Computed values

1. OH-terminated bixbyite Y2O3(111) with a bridging OH density of 3.1 nm⁻², surface Y atom (bonded to 5 O, and to O of the adsorbate; 1.3 Å below the adsorbate-free surface's top heavy atom; one of 2 alike) beside the adsorbed product of the step O-H* + MoO2Cl2 → O-MoO2Cl* + HCl, coverage 0.52 per nm²: r2SCAN on r2SCAN+rVV10 geometries (remark: the product may have lower forms) ground-state q_Bader(Y) 2.22 e, Bader charge of Y with the core hole (hole charge included) 2.55 e